Computed values

r2SCAN meta-GGA gives Zr replacing Al at the (112)[1-10] STGB in θ-CuAl2 (Al-site substitution at the site of greatest compression, GB area per solute 0.83 nm²) (remark: not checked against measurements) an energy of the segregated solute minus that of the solute on a substitutional site in bulk CuAl2 of 0.67 eV.